Simulation summary

InGa3S4 (R3m) (at 2 GPa) was studied in r²SCAN+D3(BJ), where its hole mass (harmonic mean over directions) equals 0.387 m_e.

SbNO (I2_12_12_1) (-4.5% strain along [001], no Poisson relaxation) was studied in HSE06, where its calculated band gap equals 2.6 eV.

α-SnSe (Pnma) (+1.5% uniaxial strain along [001], other dimensions held) was studied in rev-vdW-DF2, where its mean electron effective mass equals 0.18 electron masses.

TiNi2Si3 (R3m) (at 1.5 GPa) was studied in PBEsol, where its calculated band gap equals 0.0 eV.